We ran HSE06-D3(BJ)//r²SCAN+rVV10 on the reaction O-SiH2(NHtBu)* + HCOOH → O-SiH2(O2CH)* + tBuNH2 (co-reactant's ligand exchange; following O-H* + SiH2(NHtBu)2 → O-SiH2(NHtBu)* + tBuNH2; the grafted Si is bonded to one O of the surface) on hydroxylated α-cristobalite SiO2(101) (single silanols, 4.9 OH/nm²) (1.63 nm² supercell) and found that its calculated band gap of the thin slab before the reaction step (surface states included) is 6.12 eV, its E_HOMO − E_vac of the slab before the reaction step is -7.12 eV, its E_LUMO − E_vac of the slab before reaction is -1.00 eV, its calculated electronic gap of the thin slab model with its surface states following the reaction and release of any volatile product is 7.28 eV, its highest occupied level of the slab relative to the vacuum level after the reaction and removal of any gaseous product is -8.49 eV and its slab LUMO energy relative to vacuum after the reaction step (any gaseous product removed) is -1.21 eV.
We ran HSE06 on Lu on Hf's site in HfO2 (space group Pca21) (charge +1, spin 1, about C1 symmetry, nucleus: O with 3 Hf at 2.05 to 2.29 Å, 2.36 Å from the atom with the most spin) (remark: a lower, rearranged state exists; the electron may be partly the host's own) and found that its ¹⁷O principal hyperfine coupling constant (smallest in magnitude) is 3.74 MHz, its ¹⁷O HFC principal value Aii (second largest in magnitude) is 4.71 MHz, its largest-magnitude principal value of the ¹⁷O hyperfine tensor is -67.2 MHz and its core-polarization contribution to the ¹⁷O isotropic hyperfine coupling constant is 20.5 MHz.
We ran PBEsol on the band of the Ga-O stretch of O bonded to Ga and Mo (mixed with the Mo-O stretch of O bonded to Ga and Mo; one mode per cell) at the reacting site before the step O-H* + O-MoO2Cl* → (O)2MoO2* + HCl (earlier: MoO2Cl2 binds at O-H and loses Cl as HCl) on amorphous InGaZnO4 with a surface OH density of 6.9 nm⁻² (cell area 1.2 nm²) (remark: one small patch, and a learned potential made the glass) and found that its mean bond length ⟨r⟩ of the stretching bonds is 1.835 Å.
We ran r2SCAN on an O atom (bonded to 3 Ga; 3.69 Å from the defect) at an O vacancy holding one H (charge -1; as H on metal; the missing O was bonded to 3 Ga; nearest metals Ga at 1.9 Å, Ga at 1.9 Å, Ga at 2.0 Å, Ga at 2.6 Å and Ga at 3.2 Å) in a-Ga2O3 (remark: such values missed their lab check; a learned potential made the glass; metals trap two of the electrons) and found that its nuclear quadrupole coupling constant C_Q of ¹⁷O is 4.86 MHz and its electric field gradient asymmetry parameter is 0.78.
When an O atom (neighbours Zn at 1.92 Å (which has 4 O), Zn at 2.04 Å (4 O), Ga at 2.08 Å (4 O), In at 2.12 Å (5 O); 2.49 Å from the defect) at an O vacancy (charge 0; the missing O was bonded to 2 Ga and 2 Zn; nearest metals Ga at 1.5 Å, Ga at 1.6 Å, Zn at 2.5 Å, Zn at 2.8 Å and Zn at 3.3 Å) in amorphous In-Ga-Zn oxide (In:Ga:Zn = 1:1:4) is calculated with HSE06 ΔSCF on r²SCAN geometries (remark: not checked against measurements; a learned potential made the glass; includes a lasting rearrangement of the glass), the XPS chemical shift ΔEb of the O 1s level relative to its mean in the defect-free film is -0.04 eV.
We ran r2SCAN on Mo on Si's site at the Si core of the Frank partial of vacancy type in SiC (space group P63mc) (4H polytype, Burgers vector 1/4[0001], line along ⟨11-20⟩, fault plane (0001), lowest core structure found, one defect per 12.3 Å of line) and found that its distance between molybdenum and its closest atom in the bulk, charge 0 is 2.03 Å, its Löwdin charge of Mo in the bulk, charge state 0 is 0.96 e, its Hirshfeld magnetic moment of Mo in the bulk in charge state 0 is 1.46 μB and its relaxation volume in the bulk, charge state 0 is 7.7 Å^3.
We ran rev-vdW-DF2 on the reaction Cu(acac)2* + H* → Cu(acac)* + Hacac* on Al-terminated θ-CuAl2(001) precovered with 16.4 H per nm² (1.83 nm² cell, Hacac: acetylacetone (enol), acac: acetylacetonate) (remark: this method missed its lab check on clean surfaces' barriers; the surface itself rearranges; the layer rearranges into a higher form than its reference, and a lower one may exist; may include a further rebuilding of the surface; only an estimate, as no saddle converged; further bonds break past the saddle) and found that its activation energy relative to the separately adsorbed reactants is 1.95 eV.
When EtSH adsorbed on Ge(111), with one H on each top Ge atom (coverage 0.80 per nm², intact) is calculated with ωB97M-V//r²SCAN+rVV10 (remark: not checked against measurements), the adsorbate binding energy Eb (more negative = stronger binding) is -0.32 eV.
We ran r2SCAN on a single Cl-for-O substitution in an amorphous oxide with cation composition In:Ga:Zn = 4:1:1 (charge +1, as a chloride ion, with Cl bonded to In at 2.53 Å, In at 2.63 Å, In at 2.74 Å, In at 2.81 Å) (remark: a learned potential made the glass) and found that its highest local vibrational mode frequency of the defect (harmonic, frozen host) is 273 1/cm and its QTAIM charge of that Cl atom is -0.66 e.
When the O interstitial at SiO2/4H-SiC interfaces on the two polar faces (3.1 Å into the amorphous SiO2 from interface 1, the Si face, (0001), of 4H-SiC against SiO2, bonded to 1 O + 1 Si at charge 0, bonded to 2 Si at charge -2) is calculated with HISS (remark: one site in one model; the same calculation in HSE06 missed its lab check), the effective U for charge state -1 is -0.82 eV.
We ran LAK on r²SCAN geometries on an O atom (bonded to 2 In and 2 Zn; to 1 In and 2 Zn without the defect; 2.98 Å from the defect) at an O vacancy (charge +2; the missing O was bonded to 1 In and 3 Zn; nearest metals Zn at 1.9 Å, Zn at 2.4 Å, Zn at 2.4 Å, In at 2.6 Å and Zn at 3.1 Å) in amorphous indium gallium zinc oxide with an atomic ratio of In:Ga:Zn = 2:1:2 (remark: such values missed their lab check; a learned potential made the glass) and found that its nuclear quadrupole coupling constant C_Q of ¹⁷O is -2.66 MHz.
We ran optB88-vdW//rev-vdW-DF2 on MeCp-precovered Ru(0001) (1.9 ligands/nm²) with adsorbed NH3 (surface cell area 1.59 nm²) (remark: the same calculation in rev-vdW-DF2 missed its lab check on clean surfaces; the clean surface's cell may differ in width) and found that its adsorption energy penalty vs. the clean surface (positive = weaker binding) is 0.32 eV.
We ran r2SCAN on Nb at an Cu site in a-Cu50Zr50 (mean of the per-site values) (remark: a learned potential made the glass) and found that its Nb Bader charge is -0.97 e, its atomic volume of Nb from Bader analysis is 22.9 Å^3, its m_Nb is 0 μB and its nearest-neighbour distance from Nb is 2.60 Å.
When lanthanum-site strontium neighboring lanthanum-site aluminum in A-La2O3 (charge state 0, total spin 1/2, approximate point group C1) is calculated with r²SCAN on HSE06 geometries (remark: a lower, rearranged state exists), the total aluminum spin population is 0.00 electrons, the total lanthanum spin population is -0.01 electrons, the total oxygen spin population is 1.01 electrons and the total strontium spin population is 0.00 electrons.
We ran transition-state theory with Eckart tunneling on PBE0-D3(BJ)//ωB97X-D3(BJ) on the abstraction Al(C2H5)3(g) + CF3(g) → Al(CH3CH)(C2H5)2(g) + CHF3(g) and found that its log10(k∞/cm³ molecule⁻¹ s⁻¹) at 100 °C is -15.5, its log10(k∞/cm³ molecule⁻¹ s⁻¹) at 200 °C is -15.3, its log10(k∞/cm³ molecule⁻¹ s⁻¹) at 300 °C is -15.1 and its log10(k∞/cm³ molecule⁻¹ s⁻¹) at 400 °C is -14.9.
When gaseous Sc(NMe2)2(OH)⁺ (doublet, cation of: bis(dimethylamido)(hydroxo)scandium) is calculated with ωB97X-D3(BJ), the zero point energy (ZPE) is 4.762 eV.
We ran HSE06 on Cu on Ti's site in tetragonal SrTiO3 (space group I4/mcm) (net spin 2 μB at charge -1 and 1 μB at charge -2) (remark: depends on the cell's size; may include a distortion of the host itself; such energies were too low in their lab check) and found that its vertical emission energy for radiative electron capture at charge state -1 is 1.10 eV, its vertical defect-to-conduction-band transition energy, initial charge -2 is 3.07 eV, its vertical emission energy for radiative capture of a hole by the defect in charge state -2 is 0.29 eV and its vertical photoionization energy for hole emission from charge state -1 is 2.26 eV.
When SiH2I adsorbed on Ru/Si-terminated CsCl-type RuSi(110) precovered with 12.3 F per nm² (0.97 nm² cell) is calculated with rev-vdW-DF2 (remark: the surface itself rearranges; the layer rearranges into a lower form than its reference; an adsorbed state may be short-lived; the layer has a lower arrangement that the search missed; may include a further rebuilding of the surface), the intra-adsorbate Si–I bond length is 2.71 Å.
We ran HSE06-D3(BJ)//r²SCAN+rVV10 on the reaction I* + H* → HI(g) (recombinative desorption) at facing atoms of two dimer rows (Ge-I and Ge-H) on Si(001)-(2×1), bare except at the reaction site (2.36 nm² surface cell) (remark: r2SCAN+rVV10 missed its lab check on barriers; a state with two lone dangling bonds may have a lower, spin-polarized form; no saddle was found) and found that its E_act is 2.14 eV.
When an Al atom (bonded to 4 O at 1.75 to 1.91 Å; 3.1 Å from the defect's centre; 1.8 Å into the amorphous Al2O3 from the interface) at an O vacancy with added 2 H (charge +4; 2.0 Å into the amorphous Al2O3 from the interface) in a stack of a-Al2O3 on a-SiO2 is calculated with r²SCAN ΔSCF on HSE06 geometries (remark: atoms' shifts narrowly missed their lab check; one small model of the interface; includes a wider rearrangement of the stack; an unsure alignment; atoms move off their sites; the passivant doesn't stay bonded at the defect; the frozen core made Al's shifts 12% off in test molecules), the Al 2p CLS vs. the same atom with the defect absent is 3.59 eV.
We ran PBEsol on HSE06 geometries on Ru on Al's site in wurtzite AlN (space group P63mc) (charge -2, spin 3/2, about C3v symmetry, nucleus: Al with 4 N at 1.88 to 1.89 Å, 5.23 Å from the atom with the most spin) and found that its quadrupole coupling constant CQ(²⁷Al) is -0.23 MHz and its atomic spin population (Voronoi partitioning) is 0.003 electrons.
When oxygen-site nitrogen neighboring indium-site aluminum in c-In2O3 (charge +2, spin 1/2, on the In site with 6 O at a mean 2.19 Å, about C1 symmetry, nucleus: O with 1 N at 1.37 Å and 2 In at 2.28 to 2.36 Å, 1.37 Å from the atom with the most spin) is calculated with DD-PBE0 on HSE06 geometries, the ¹⁷O isotropic hyperfine coupling constant is -20.4 MHz, the A_dip(¹⁷O) (A∥ = A_iso + 2A_dip) is -37.0 MHz, the e²qQ/h for ¹⁷O is -11.2 MHz and the atomic spin population (Voronoi partitioning) is 0.206 electrons.
When magnesium-site titanium neighboring magnesium-site lithium in MgO (most stable geometry for each charge state) is calculated with DD-r²SCAN (remark: the supercell may bias an open shell's anisotropy; not checked against measurements), the lowest principal value of the force dipole tensor at defect charge q = 0 (positive when it dilates the crystal) is -0.4 eV, the intermediate principal elastic dipole component, charge 0 (sign convention: positive = expansive) is 1.5 eV and the largest principal value of the elastic dipole tensor in charge state 0 (positive for lattice expansion) is 2.1 eV.
We ran r²SCAN+rVV10 on the reaction AsH3(g) → AsH2* + H* (dissociative adsorption) at two atoms of one trimer (bare As and bare As) on clean (111)B surface of InAs with 2×2 reconstruction (1.92 nm² surface cell) (remark: this method missed its lab check on barriers) and found that its surface reaction barrier from the adsorbed reactant, E_act is 1.89 eV, its ETS relative to separated reactants is 1.61 eV and its max(Ej − Ei) over all states i and later states j of the reaction path is 1.89 eV.
When interstitial H in amorphous In-La oxide (In:La = 5:1) (charge -1, as a hydroxyl whose O is bonded to In at 2.17 Å, La at 2.38 Å, La at 3.08 Å, with the next O 1.71 Å from H) is calculated with r2SCAN (remark: a learned potential made the glass; this method's wavenumbers just missed their lab check), the harmonic ν(O-H) is 3273 1/cm, the d_O-H is 0.985 Å and the q_Bader(H) is 0.60 e.
When cubic BN (F-43m) with O at 6.25% of the N positions and a dopant density of 5.3 × 10²¹ /cm³ (periodically repeated neutral dopants, lattice constants fixed at the undoped r2SCAN values, no SOC) is calculated with HSE06 on r²SCAN geometries (remark: not checked against measurements), the unfolded spectral weight at the Fermi level is 66 %, the relative O weight in the band's Fermi-surface states is 9.5 % and the host band weight on the substitution site before doping (at the Fermi surface) is 2.2 %.
We ran ωB97M-V/SMD//B3LYP-D4 with 12 explicit outer waters and a learned potential's vibrations on the aqueous conversion of [Ce(C2O4)3(H2O)2]³⁻ (dodecahedral, doublet, ligand bound by 6 carboxyl O) to [Ce(C2O4)3(H2O)3]³⁻ (tricapped trigonal prismatic, doublet, ligand bound by 6 carboxyl O) (balanced by liquid water; ligand, in any protonation state: oxalate) (remark: not checked against measurements; unsure by about 10 kJ/mol) and found that its ΔG⦵ at 25 °C is 13.0 kJ mol⁻¹.
We ran ωB97X-D3(BJ) on the gas-phase formation of CuCl and TiCl3I from CuI and TiCl4 via ligand exchange and found that its bond length r(Cu–I) (reactant 1, reacting bond) is 2.37 Å, its Mayer's bond order for the reacting copper-iodine bond in the first-listed reactant is 1.04, its q_Hirshfeld(Cu) in the first reactant is 0.36 e, its second reactant's reacting Ti–Cl bond length is 2.16 Å, its Mayer bond order of the second reactant's reacting titanium–chlorine bond is 1.20 and its q(Ti) (Hirshfeld, second reactant) is 0.42 e.
We ran B3LYP-D4/C-PCM with no outer waters on [WO2(C2H4O2)(OH)(H2O)]⁻ in aqueous solution (distorted octahedral, singlet, ligand bound by 2 alcohol O; ligand, in any protonation state: ethylene glycol) and found that its harmonic wavenumber of the highest-frequency mode is 3841 1/cm.
We ran r2SCAN on In2O3 (Ia-3) with Br on 1.04% of the O sites (4.8×10²⁰ cm⁻³) (periodic array of neutral dopants, at the undoped r2SCAN lattice, no spin-orbit coupling) (remark: the same calculation in HSE06 missed its lab check) and found that its rigid-band blue shift of the absorption edge of the undoped host at the same electron density is 0.854 eV, its optical mass for the same number of electrons added to the frozen bands of the undoped host is 0.329 m0 and its unscreened ħω_p (undoped host, rigid bands, same electron concentration) is 1.41 eV.
We ran rev-vdW-DF2 on adsorbed CH3CCHCCH3 on Al-terminated Ni2Al3(10-11) (remark: this method missed its lab check) and found that its ΔE_form (ref. CH4(g) and H2(g)) is 3.72 eV.
We ran binary-encounter-Bethe (BEB) theory on G0W0 levels//ωB97X-D3(BJ) on gaseous NbCl5(SMe2) (name: pentachloro(dimethyl sulfide)niobium) (remark: not checked against measurements) and found that its electron-impact ionisation rate coefficient for Maxwellian electrons at kT = 2 eV is 7.2e-16 m³/s, its electron-impact ionisation rate coefficient for Maxwellian electrons at kT = 3 eV is 6.5e-15 m³/s, its electron-impact ionisation rate coefficient for Maxwellian electrons at kT = 5 eV is 4.5e-14 m³/s and its electron-impact ionisation rate coefficient for Maxwellian electrons at kT = 10 eV is 2.3e-13 m³/s.